When the (001) surface of ZnAl2 (Immm, No. 71) (4.2 Å film) is calculated with GGA-PBEsol, the work function is 4.33 eV. When the (010) surface of silver copper sulfide (Cmcm, No. 63) (3.4 Å film) is calculated with PBE+D3(BJ) (remark: doubtful: it includes the strain energy of another functional's geometry), the surface energy is 0.61 J/m2. When the (11-20) surface of LaNi2Si (R-3m) (6.0 Å film) is calculated with GGA-PBE, the density of states within about 0.2 eV of the Fermi level is 1.017 states/eV per atom. We ran LDA on a neutral copper interstitial defect (Cu_i) in In2SbAs (P-4m2, No. 115) (32-atom cell, from the pure elements) (remark: doubtful: it includes the strain energy of another functional's geometry) and found that its formation energy is 1.08 eV. When a neutral fluorine interstitial defect (F_i) in Ge3SiO8 (P2, No. 3) (24-atom cell) is calculated with GGA-PBE, the net spin moment of the cell is 1 μB and the largest spin moment on one atom is 0.481 μB. We ran GGA-PBEsol on a (11-20)-oriented film of PdAu (about 7 Å thick ({110} on the underlying cubic axes), with Ni for the outermost Pd) and found that its net magnetic moment is 0.22 μB/atom. When NiCuAl2 (P4/mmm) is calculated with GGA-PBEsol (remark: without LO-TO splitting), the highest zone-center phonon frequency is 359 cm-1. When CoWP (Pnma, No. 62) is calculated with MACE-MPA-0 (machine-learned potential), the volume is 12.0 Å³/atom. When a neutral Si vacancy (4-fold site) in CoNiSi4 (R-3m) (24-atom cell) is calculated with GGA-PBE, the density of states within about 0.4 eV of the Fermi level is 0.328 states/eV per atom. When a neutral vacancy on the oxygen sublattice (V_O) (site 2 of 4) in Mg3ZnO4 (Pm, No. 6) (32-atom cell) is calculated with HSE06@PBE, the calculated widest gap near the Fermi level is 3.149 eV and the calculated gap between filled and empty levels is 3.149 eV. When the (11-20) surface of LiCuS (P6_3/mmc, No. 194) (5.8 Å film) is calculated with revPBE+D3(BJ), the electron affinity is 3.10 eV. We ran GGA-PBE on chalcopyrite copper indium diselenide and found that its lattice constant a is 5.869 Å, its lattice constant c is 11.81 Å, its density is 5.492 g/cm³, its mean distance to the nearest neighbour is 2.500 Å and its shortest distance between two atoms is 2.449 Å. In the lab, it shows a = 5.78, c = 11.6 Å (chalcopyrite) and a density of 5.78 g/cm³ (tetragonal). When the (010) surface of In2SnSiO7 (Cm) (13.3 Å film) is calculated with GGA-PBE (remark: doubtful: it includes the strain energy of another functional's geometry), the surface energy is 1.00 J/m2. When the (010) surface of Ge4S2SeTe (Cm, No. 8) (9.9 Å film) is calculated with GGA-PBEsol, the surface energy is 0.35 J/m2. When a nanosheet of WTeS (C2/m, No. 12) (2 layers) is calculated with PBE+D3(BJ), the mean distance to the nearest neighbour is 2.506 Å, the height between the outermost atoms is 10.54 Å and the mean spacing of the layers is 6.627 Å. We ran GGA-PBEsol on the (11-20) surface of AlBNAs (R3m, No. 160) (4.9 Å film) and found that its surface energy is 1.33 J/m2. When a neutral vacancy on the selenium sublattice (V_Se) (site 3 of 3) in copper germanium selenide (Cc, No. 9) (36-atom cell) is calculated with GGA-PBE, the calculated gap between filled and empty levels is 0.038 eV. We ran HSE06@PBE on niningerite (magnesium sulfide) and found that its calculated band gap is 3.90 eV. We ran HSE06@PBE on InGaAl2S6 (Cm, No. 8) and found that its calculated smallest direct gap is 2.579 eV. When phosphorus at the sulfur position (P_S) (next to 2 Pt and 1 Sn) in Sn2PtS2Se4 (Cm, No. 8) (1 in 6) is calculated with PBE+D3(BJ), the substitution energy is 0.93 eV. When the (100) surface of In3Cu5O4 (P2, No. 3) (4.5 Å film) is calculated with PW91, the electron affinity is 3.87 eV. We ran GGA-PBEsol on Ge6SnSi (Pm, No. 6) and found that its mean distance from Si to its 4 nearest neighbours is 2.449 Å and its mean distance from Sn to its 4 nearest neighbours is 2.590 Å. When the (100) surface of barium monosilicide (Cmcm, No. 63) (7.4 Å film) is calculated with r²SCAN, the mean distance to the nearest neighbour is 2.919 Å, the distance between the film's outermost nuclei is 4.928 Å and the shortest distance between two atoms is 2.434 Å. When the (100) surface of SiGe (Pnma, No. 62) (13.1 Å film, hydrogen-capped) is calculated with HSE06, the calculated smallest direct gap is 1.230 eV. When cubic barium metaplumbate is calculated with GGA-PBEsol, the lattice constant a is 4.293 Å, the density is 8.239 g/cm³, the mean distance to the nearest neighbour is 2.324 Å and the mean distance from Pb to its 6 nearest neighbours is 2.146 Å. Experiment gives it a = 4.273 Å (cubic perovskite) and a density of 8.3 g/cm³ (perovskite). When a neutral oxygen interstitial (O_i) in Mo3IrO8 (R-3, No. 148) (24-atom cell) is calculated with GGA-PBE, the density of states within about 0.4 eV of the Fermi level is 0.425 states/eV per atom, the spin polarisation near the Fermi level is 30.03 %, the net spin moment of the cell is 5.447 μB and the largest spin moment on one atom is 0.864 μB. When the (11-20) surface of NiPt (R-3m, No. 166) (5.3 Å film) is calculated with LDA, the work function is 5.41 eV. When nitrogen at the oxygen position (N_O) in SrCu2O2 (I4_1/amd, No. 141) (25% N) is calculated with rSCAN, the net spin moment of the cell is 1 μB and the largest spin moment on one atom is 0.173 μB. We ran LDA on tin at the niobium position (Sn_Nb) in Li2TaNbO6 (R3, No. 146) (1 in 4) and found that its calculated widest gap near the Fermi level is 3.378 eV and its calculated gap between filled and empty levels is 0.000 eV. When PbSi5 (C2/m, No. 12) is calculated with GGA-PBEsol, the lattice constant a is 17.54 Å, the lattice constant b is 3.991 Å, the lattice constant c is 8.003 Å, the density is 4.232 g/cm³, the mean distance to the nearest neighbour is 2.393 Å and the β of the conventional cell is 103.2 °. When a sheet of AlOCl (Pmmn) (1 layer) is calculated with LDA, the cleavage energy is 0.15 J/m2. When a nanosheet of Ga2SeS (R3m, No. 160) (2 layers) is calculated with HSE06@PBE (remark: doubtful), the electron affinity is 3.42 eV.